Simulation summary

AgCd (space group Pm-3m), (110) surface, 11.7 Å film | r²SCAN (remark: doubtful) | electronic DOS in a window of about ±0.2 eV centered on the Fermi energy 0.357 states/eV per atom
LaCoGe2(001) surface (space group #63), 8.4 Å thick film | HSE06 | electronic DOS in a window of about ±0.2 eV centered on the Fermi energy 0.519 states/eV per atom
LaSc5Zn4, (101) slab, about 10 Å thick, orientation given in the ordered crystal's axes, with magnesium in place of the outermost scandium | HISS | electronic DOS in a window of about ±0.2 eV centered on the Fermi energy 0.576 states/eV per atom
TiMoSe4 (space group #12), freestanding sheet, 2L | optB86b-vdW | electronic DOS in a window of about ±0.2 eV centered on the Fermi energy 0.626 states/eV per atom
Co3AuSn2, (10-10) film, about 11 Å thick (on the ordered crystal's own axes), with In for the outermost Sn | HSE06 | electronic DOS in a window of about ±0.2 eV centered on the Fermi energy 0.263 states/eV per atom | degree of spin polarisation around EF 1.55 % | max. atomic spin moment ms 1.968 μ_B
Y4AuAl3(110) surface (space group #123), 7.6 Å thick film | r²SCAN+SOC | electronic DOS in a window of about ±0.2 eV centered on the Fermi energy 0.859 states/eV per atom
Y6Rh5Pd (space group Cmmm), (010) surface, 7.2 Å film | HSE06 (remark: doubtful) | electronic DOS in a window of about ±0.2 eV centered on the Fermi energy 0.458 states/eV per atom
BaPtSi3 (space group I4mm), (100) surface, 8.8 Å film | r²SCAN (remark: doubtful) | electronic DOS in a window of about ±0.2 eV centered on the Fermi energy 0.362 states/eV per atom
NbW2Mo8(100) surface (space group #12), 16.8 Å thick film | SOGGA | electronic DOS in a window of about ±0.2 eV centered on the Fermi energy 0.722 states/eV per atom
Mg3IrCu(100) surface (space group #63), 8.9 Å thick film | r²SCAN (remark: doubtful) | electronic DOS in a window of about ±0.2 eV centered on the Fermi energy 0.443 states/eV per atom
Au3Cu (space group #166) | PBEsol | electronic DOS in a window of about ±0.2 eV centered on the Fermi energy 0.288 states/eV per atom | average Fermi velocity 11.85 10⁵ m/s
Mg4AlSn(101) surface (space group #123), 11.6 Å thick film | vdW-DF-C09 (remark: doubtful) | electronic DOS in a window of about ±0.2 eV centered on the Fermi energy 0.447 states/eV per atom
SrLa2Cu6, (10-10) film, about 13 Å thick ({11-20} on the underlying hexagonal axes), with Ag for the outermost Cu | HISS | electronic DOS in a window of about ±0.2 eV centered on the Fermi energy 0.592 states/eV per atom
Li2MgIn(110) surface (space group #225), 14.1 Å thick film | HSE06 | electronic DOS in a window of about ±0.2 eV centered on the Fermi energy 0.348 states/eV per atom
Sc2Cr2CSi2(100) surface (space group #12), 4.2 Å thick film | PBEsol | electronic DOS in a window of about ±0.2 eV centered on the Fermi energy 0.774 states/eV per atom | degree of spin polarisation around EF 24.79 % | max. atomic spin moment ms 2.131 μ_B
ordered Zr0.5Ti0.5MoC2 (space group #12) | r²SCAN | electronic DOS in a window of about ±0.2 eV centered on the Fermi energy 0.314 states/eV per atom
CaPt2GeSi(100) surface (space group #129), 8.5 Å thick film | r²SCAN+SOC | electronic DOS in a window of about ±0.2 eV centered on the Fermi energy 0.547 states/eV per atom
CaY2Cu6(10-10) surface (space group #191), 12.5 Å thick film | r²SCAN+SOC (remark: doubtful) | electronic DOS in a window of about ±0.2 eV centered on the Fermi energy 0.592 states/eV per atom
Ti3MoRu2 (space group #123) | LDA | electronic DOS in a window of about ±0.2 eV centered on the Fermi energy 0.706 states/eV per atom
BaZnAl2(11-20) surface (space group #166), 8.6 Å thick film | PBEsol | electronic DOS in a window of about ±0.2 eV centered on the Fermi energy 0.680 states/eV per atom
MgMnAu2, (110) slab, ~9 Å thick, outermost Mg replaced by Cd | HSE06 | electronic DOS in a window of about ±0.2 eV centered on the Fermi energy 0.331 states/eV per atom | max. atomic spin moment ms 4.575 μ_B
TmAu2(001) surface (space group #139), 9.0 Å thick film | TASK | electronic DOS in a window of about ±0.2 eV centered on the Fermi energy 2.182 states/eV per atom | degree of spin polarisation around EF -84.26 % | max. atomic spin moment ms 1.368 μ_B
ZrCo2Ni4(101) surface (space group #139), 11.0 Å thick film | HSE06 | electronic DOS in a window of about ±0.2 eV centered on the Fermi energy 0.369 states/eV per atom | degree of spin polarisation around EF -20.00 % | max. atomic spin moment ms 2.307 μ_B
SrRu2SiP(100) surface (space group #107), 4.1 Å thick film | PBEsol | electronic DOS in a window of about ±0.2 eV centered on the Fermi energy 0.818 states/eV per atom
HfCoAl(10-10) surface (space group #189), 5.9 Å thick film | r²SCAN+rVV10 (remark: doubtful) | electronic DOS in a window of about ±0.2 eV centered on the Fermi energy 0.887 states/eV per atom
ordered Hf0.5Zr0.5Si(110) surface (space group #123), 13.3 Å thick film | PBEsol (remark: doubtful) | electronic DOS in a window of about ±0.2 eV centered on the Fermi energy 0.308 states/eV per atom
LaIrSn3 (space group I4mm), (100) surface, 4.8 Å film | HSE12s | electronic DOS in a window of about ±0.2 eV centered on the Fermi energy 0.700 states/eV per atom
LaZnSi (space group I-4m2) | LDA | electronic DOS in a window of about ±0.2 eV centered on the Fermi energy 0.593 states/eV per atom
Fe5Ir(101) surface (space group #123), 8.0 Å thick film | HSE06 | electronic DOS in a window of about ±0.2 eV centered on the Fermi energy 0.332 states/eV per atom | degree of spin polarisation around EF -34.65 % | max. atomic spin moment ms 3.410 μ_B
KRhF6(11-20) surface (space group #148), 7.5 Å thick film | PBEsol | electronic DOS in a window of about ±0.2 eV centered on the Fermi energy 0.927 states/eV per atom | degree of spin polarisation around EF -100 % | max. atomic spin moment ms 1.025 μ_B
SrCuNiP2 (space group I-4m2), (100) surface, 10.0 Å film | rMS-RPBEl | electronic DOS in a window of about ±0.2 eV centered on the Fermi energy 0.345 states/eV per atom
MgGa2 (space group #194) | optB86b-vdW | electronic DOS in a window of about ±0.2 eV centered on the Fermi energy 0.271 states/eV per atom